DFT results

r2SCAN meta-GGA gives an In substitutional on Co (InCo) in cubic TaCo2 (Fd-3m) (1 in 16) a density of states within about 0.4 eV of the Fermi level of 1.030 states/eV per atom, a spin polarisation near the Fermi level of 1.72 % and a largest spin moment on one atom of 1.544 μB.
HSE06 hybrid DFT predicts that orthorhombic Ba2LiCuAs2 (Amm2) has a lattice constant a of 9.812 Å, a lattice constant b of 4.875 Å, a lattice constant c of 15.29 Å, a density of 4.495 g/cm³, a mean distance to the nearest neighbour of 2.661 Å and a mean distance from Li to its 4 nearest neighbours of 2.437 Å.
HISS predicts that rhombohedral Sc2InSe (11-20) (R-3m) (7.3 Å film) has a density of states within about 0.2 eV of the Fermi level of 0.645 states/eV per atom.
r²SCAN+D3(BJ)-ATM gives a Sb substitutional on Sn (SbSn) in orthorhombic Ti2Sn (Cmcm) (1 in 12) a substitution energy of -0.40 eV.